First-principles data

## substitutional N on the O site in amorphous In-Zn-O (In:Zn = 1:1), site: O, original coordination: 4 In (2.10, 2.14, 2.17, 2.18 Å)
HSE06 results
remark: a learned potential made the glass; not checked against measurements, and a related check on crystals missed; one site in one model
reaction energy of filling the O vacancy (negative if favourable) (from ½N2, charge 0 when empty and -1 when filled, Fermi level at the conduction band minimum): 0.79 eV
reaction energy of filling the O vacancy (negative if favourable) (from ½N2, charge +2 when empty and -1 when filled, Fermi level at the conduction band minimum): 1.43 eV

## substitutional Cl on the O site in amorphous In-Zn-O (In:Zn = 2:1), site: O, original coordination: 4 In (2.05, 2.10, 2.20, 2.34 Å)
DD-PBE0 results
remark: a learned potential made the glass; not checked against measurements; one site in one model; includes a lasting rearrangement of the glass
reaction energy of filling the O vacancy (negative if favourable) (from ½Cl2, charge 0 when empty and +1 when filled, Fermi level at the conduction band minimum): -1.83 eV
reaction energy of filling the O vacancy (negative if favourable) (from ½Cl2, charge +2 when empty and +1 when filled, Fermi level at the conduction band minimum): -0.70 eV

## substitutional Cl on the O site in amorphous Ga-Zn-O (Ga:Zn = 1:2), fourfold O site in the pristine host, with Ga at 1.89 Å and Zn at 1.96, 2.01 and 2.02 Å
r²SCAN results
remark: a learned potential made the glass; not checked against measurements; one site in one model
reaction energy of filling the O vacancy (negative if favourable) (from ½Cl2, charge 0 when empty and +1 when filled, Fermi level at the conduction band minimum): -2.45 eV
reaction energy of filling the O vacancy (negative if favourable) (from ½Cl2, charge +2 when empty and +1 when filled, Fermi level at the conduction band minimum): -2.41 eV

## substitutional N on the O site in amorphous In-Ga-O (In:Ga = 1:2), O site originally coordinated by three Ga atoms at 1.87, 1.88 and 2.04 Å
r²SCAN results
remark: a learned potential made the glass; not checked against measurements, and a related check on crystals missed; one site in one model
reaction energy of filling the O vacancy (negative if favourable) (from ½N2, charge 0 when empty and -1 when filled, Fermi level at the conduction band minimum): -0.76 eV
reaction energy of filling the O vacancy (negative if favourable) (from ½N2, charge +2 when empty and -1 when filled, Fermi level at the conduction band minimum): -0.14 eV

## amorphous InGaZnO4 with one O atom replaced by F, nearest neighbors of the original O atom: Zn (1.97 Å), Ga (2.01 Å), In (2.11 Å), In (2.54 Å)
HSE06 results
remark: a learned potential made the glass; not checked against measurements; one site in one model
reaction energy of filling the O vacancy (negative if favourable) (from ½F2, charge 0 when empty and +1 when filled, Fermi level at the conduction band minimum): -4.50 eV
reaction energy of filling the O vacancy (negative if favourable) (from ½F2, charge +2 when empty and +1 when filled, Fermi level at the conduction band minimum): -4.94 eV

## substitutional Cl on the O site in amorphous In-Ga-O (In:Ga = 1:5), O site originally coordinated by three Ga atoms at 1.83, 1.95 and 1.95 Å
DD-PBE0 results
remark: a learned potential made the glass; not checked against measurements; one site in one model
reaction energy of filling the O vacancy (negative if favourable) (from ½Cl2, charge 0 when empty and +1 when filled, Fermi level at the conduction band minimum): -1.78 eV
reaction energy of filling the O vacancy (negative if favourable) (from ½Cl2, charge +2 when empty and +1 when filled, Fermi level at the conduction band minimum): -2.70 eV

## N_O defect in a-In-Ga-Zn-O with a cation ratio of In:Ga:Zn = 2:1:3, O site originally coordinated by two Zn at 1.94 and 1.97 Å and two In at 2.12 and 2.27 Å
HSE06 results
remark: a learned potential made the glass; not checked against measurements, and a related check on crystals missed; one site in one model
reaction energy of filling the O vacancy (negative if favourable) (from ½N2, charge 0 when empty and -1 when filled, Fermi level at the conduction band minimum): 0.81 eV
reaction energy of filling the O vacancy (negative if favourable) (from ½N2, charge +2 when empty and -1 when filled, Fermi level at the conduction band minimum): 1.13 eV

## F_O defect in a-In-Ga-Zn-O with a cation ratio of In:Ga:Zn = 1:4:1, 3-fold O site, pre-defect distances 1.83/1.87 Å to Ga and 2.25 Å to In
HSE06 (relaxed in HSE06) results
remark: a learned potential made the glass; not checked against measurements; one site in one model
reaction energy of filling the O vacancy (negative if favourable) (from ½F2, charge 0 when empty and +1 when filled, Fermi level at the conduction band minimum): -4.19 eV
reaction energy of filling the O vacancy (negative if favourable) (from ½F2, charge +2 when empty and +1 when filled, Fermi level at the conduction band minimum): -5.12 eV

## Cl on O's site in amorphous In2O3, at an O site originally bonded to In at 2.09 Å, In at 2.14 Å, In at 2.21 Å, In at 2.27 Å
HSE06 (relaxed in HSE06) results
remark: a learned potential made the glass; not checked against measurements; one site in one model; a lower form of another sort isn't counted
reaction energy of filling the O vacancy (negative if favourable) (from ½Cl2, charge 0 when empty and +1 when filled, Fermi level at the conduction band minimum): -1.48 eV
reaction energy of filling the O vacancy (negative if favourable) (from ½Cl2, charge +2 when empty and +1 when filled, Fermi level at the conduction band minimum): -0.95 eV

## substitutional F on the O site in amorphous In-Ga-O (In:Ga = 3:1), averaged over sites
HSE06 (relaxed in HSE06) results
remark: a learned potential made the glass; not checked against measurements
reaction energy of filling the O vacancy (negative if favourable) (from ½F2, charge +2 when empty and +1 when filled, Fermi level at the conduction band minimum): -4.01 eV

## N_O defect in a-In-Ga-Zn-O with a cation ratio of In:Ga:Zn = 3:1:1, fourfold O site in the pristine host, with Zn at 2.07 Å and In at 2.12, 2.16 and 2.22 Å
HISS results
remark: a learned potential made the glass; not checked against measurements, and a related check on crystals missed; one site in one model
reaction energy of filling the O vacancy (negative if favourable) (from ½N2, charge 0 when empty and -1 when filled, Fermi level at the conduction band minimum): -0.70 eV
reaction energy of filling the O vacancy (negative if favourable) (from ½N2, charge +2 when empty and -1 when filled, Fermi level at the conduction band minimum): -1.32 eV

## substitutional N on the O site in amorphous In-Zn-O (In:Zn = 1:5), averaged over sites
DD-PBE0 results
remark: a learned potential made the glass; not checked against measurements, and a related check on crystals missed; the sites that gave a value needn't be typical
reaction energy of filling the O vacancy (negative if favourable) (from ½N2, charge 0 when empty and -1 when filled, Fermi level at the conduction band minimum): 0.32 eV
reaction energy of filling the O vacancy (negative if favourable) (from ½N2, charge +2 when empty and -1 when filled, Fermi level at the conduction band minimum): 0.02 eV

## F on O's site in amorphous In-Ga-Zn oxide (In:Ga:Zn = 1:3:2), at an O site originally bonded to Ga at 1.82 Å, Zn at 1.99 Å, Zn at 2.00 Å, Zn at 2.02 Å
HSE06 (relaxed in HSE06) results
remark: a learned potential made the glass; not checked against measurements; one site in one model
reaction energy of filling the O vacancy (negative if favourable) (from ½F2, charge 0 when empty and +1 when filled, Fermi level at the conduction band minimum): -4.20 eV
reaction energy of filling the O vacancy (negative if favourable) (from ½F2, charge +2 when empty and +1 when filled, Fermi level at the conduction band minimum): -4.64 eV

## F on O's site in amorphous In-Zn oxide (In:Zn = 1:2), at an O site originally bonded to In at 2.11 Å, In at 2.13 Å, In at 2.26 Å, In at 2.32 Å
HSE06 (relaxed in HSE06) results
remark: a learned potential made the glass; not checked against measurements; one site in one model; includes a lasting rearrangement of the glass
reaction energy of filling the O vacancy (negative if favourable) (from ½F2, charge 0 when empty and +1 when filled, Fermi level at the conduction band minimum): -4.07 eV
reaction energy of filling the O vacancy (negative if favourable) (from ½F2, charge +2 when empty and +1 when filled, Fermi level at the conduction band minimum): -4.48 eV

## N_O defect in a-In-Ga-Zn-O with a cation ratio of In:Ga:Zn = 5:1:6, O site, defect-free cell: d(O–In) = 2.03, 2.09 Å, d(O–Zn) = 2.05, 2.44 Å
r²SCAN results
remark: a learned potential made the glass; not checked against measurements, and a related check on crystals missed; one site in one model
reaction energy of filling the O vacancy (negative if favourable) (from ½N2, charge 0 when empty and -1 when filled, Fermi level at the conduction band minimum): 1.93 eV
reaction energy of filling the O vacancy (negative if favourable) (from ½N2, charge +2 when empty and -1 when filled, Fermi level at the conduction band minimum): 1.99 eV

## substitutional Cl on the O site in amorphous In-Zn-O (In:Zn = 1:3), site: O, original coordination: 4 Zn (1.92, 1.96, 1.99, 2.02 Å)
HISS results
remark: a learned potential made the glass; not checked against measurements; one site in one model; includes a lasting rearrangement of the glass
reaction energy of filling the O vacancy (negative if favourable) (from ½Cl2, charge 0 when empty and +1 when filled, Fermi level at the conduction band minimum): -3.08 eV
reaction energy of filling the O vacancy (negative if favourable) (from ½Cl2, charge +2 when empty and +1 when filled, Fermi level at the conduction band minimum): -3.04 eV

## F_O defect in a-In-Ga-Zn-O with a cation ratio of In:Ga:Zn = 5:1:3, fourfold O site in the pristine host, with Ga at 1.88 Å and In at 2.16, 2.18 and 2.23 Å
HISS results
remark: a learned potential made the glass; not checked against measurements; one site in one model
reaction energy of filling the O vacancy (negative if favourable) (from ½F2, charge 0 when empty and +1 when filled, Fermi level at the conduction band minimum): -4.78 eV
reaction energy of filling the O vacancy (negative if favourable) (from ½F2, charge +2 when empty and +1 when filled, Fermi level at the conduction band minimum): -4.53 eV

## F_O defect in a-In-Ga-Zn-O with a cation ratio of In:Ga:Zn = 4:1:1, site: O, original coordination: 4 In (2.12, 2.15, 2.17, 2.20 Å)
DD-PBE0 results
remark: a learned potential made the glass; not checked against measurements; one site in one model
reaction energy of filling the O vacancy (negative if favourable) (from ½F2, charge 0 when empty and +1 when filled, Fermi level at the conduction band minimum): -4.32 eV
reaction energy of filling the O vacancy (negative if favourable) (from ½F2, charge +2 when empty and +1 when filled, Fermi level at the conduction band minimum): -3.64 eV

## F on O's site in amorphous Ga-Zn oxide (Ga:Zn = 2:1), at an O site originally bonded to Ga at 1.81 Å, Ga at 1.88 Å, Zn at 1.99 Å
HSE06 (relaxed in HSE06) results
remark: a learned potential made the glass; not checked against measurements; one site in one model
reaction energy of filling the O vacancy (negative if favourable) (from ½F2, charge 0 when empty and +1 when filled, Fermi level at the conduction band minimum): -3.49 eV
reaction energy of filling the O vacancy (negative if favourable) (from ½F2, charge +2 when empty and +1 when filled, Fermi level at the conduction band minimum): -3.73 eV

## substitutional F on the O site in amorphous Ga-Zn-O (Ga:Zn = 1:5), site: O, original coordination: 4 Zn (1.82, 2.05, 2.12, 2.18 Å)
r²SCAN results
remark: a learned potential made the glass; not checked against measurements; one site in one model
reaction energy of filling the O vacancy (negative if favourable) (from ½F2, charge 0 when empty and +1 when filled, Fermi level at the conduction band minimum): -4.21 eV
reaction energy of filling the O vacancy (negative if favourable) (from ½F2, charge +2 when empty and +1 when filled, Fermi level at the conduction band minimum): -4.15 eV

## N_O defect in a-In-Ga-Zn-O with a cation ratio of In:Ga:Zn = 2:1:1, O site originally coordinated by two Zn at 1.99 and 2.02 Å and two In at 2.15 and 2.17 Å
r²SCAN results
remark: a learned potential made the glass; not checked against measurements, and a related check on crystals missed; one site in one model
reaction energy of filling the O vacancy (negative if favourable) (from ½N2, charge 0 when empty and -1 when filled, Fermi level at the conduction band minimum): 0.08 eV
reaction energy of filling the O vacancy (negative if favourable) (from ½N2, charge +2 when empty and -1 when filled, Fermi level at the conduction band minimum): -0.02 eV

## F_O defect in a-In-Ga-Zn-O with a cation ratio of In:Ga:Zn = 2:1:2, original O-site coordination: 1 Zn + 2 In at 1.98, 2.08 and 2.09 Å, respectively
HSE06 results
remark: a learned potential made the glass; not checked against measurements; one site in one model
reaction energy of filling the O vacancy (negative if favourable) (from ½F2, charge 0 when empty and +1 when filled, Fermi level at the conduction band minimum): -4.51 eV
reaction energy of filling the O vacancy (negative if favourable) (from ½F2, charge +2 when empty and +1 when filled, Fermi level at the conduction band minimum): -4.31 eV

## F on O's site in amorphous Ga2O3, at an O site originally bonded to Ga at 1.83 Å, Ga at 1.90 Å, Ga at 1.93 Å
r²SCAN results
remark: a learned potential made the glass; not checked against measurements; one site in one model
reaction energy of filling the O vacancy (negative if favourable) (from ½F2, charge 0 when empty and +1 when filled, Fermi level at the conduction band minimum): -4.11 eV
reaction energy of filling the O vacancy (negative if favourable) (from ½F2, charge +2 when empty and +1 when filled, Fermi level at the conduction band minimum): -5.63 eV

## F_O defect in a-In-Ga-Zn-O with a cation ratio of In:Ga:Zn = 1:3:6, original O-site coordination: 1 Ga + 2 Zn at 1.79, 1.90 and 2.00 Å, respectively
HISS results
remark: a learned potential made the glass; not checked against measurements; one site in one model; a lower form of another sort isn't counted
reaction energy of filling the O vacancy (negative if favourable) (from ½F2, charge 0 when empty and +1 when filled, Fermi level at the conduction band minimum): -3.59 eV
reaction energy of filling the O vacancy (negative if favourable) (from ½F2, charge +2 when empty and +1 when filled, Fermi level at the conduction band minimum): -4.01 eV

## F on O's site in amorphous In-Ga-Zn oxide (In:Ga:Zn = 4:2:3), at an O site originally bonded to Zn at 1.94 Å, In at 2.12 Å, In at 2.24 Å, In at 2.28 Å
HISS results
remark: a learned potential made the glass; not checked against measurements; one site in one model
reaction energy of filling the O vacancy (negative if favourable) (from ½F2, charge 0 when empty and +1 when filled, Fermi level at the conduction band minimum): -4.61 eV
reaction energy of filling the O vacancy (negative if favourable) (from ½F2, charge +2 when empty and +1 when filled, Fermi level at the conduction band minimum): -5.33 eV

## Cl_O defect in a-In-Ga-Zn-O with a cation ratio of In:Ga:Zn = 3:2:1, original O-site coordination: 1 Ga + 2 In at 1.84, 2.08 and 2.11 Å, respectively
HSE06 results
remark: a learned potential made the glass; not checked against measurements; one site in one model
reaction energy of filling the O vacancy (negative if favourable) (from ½Cl2, charge 0 when empty and +1 when filled, Fermi level at the conduction band minimum): -1.60 eV
reaction energy of filling the O vacancy (negative if favourable) (from ½Cl2, charge +2 when empty and +1 when filled, Fermi level at the conduction band minimum): -0.97 eV

## substitutional Cl on the O site in amorphous In-Ga-O (In:Ga = 1:1), averaged over sites
r²SCAN results
remark: a learned potential made the glass; not checked against measurements
reaction energy of filling the O vacancy (negative if favourable) (from ½Cl2, charge +2 when empty and +1 when filled, Fermi level at the conduction band minimum): -1.85 eV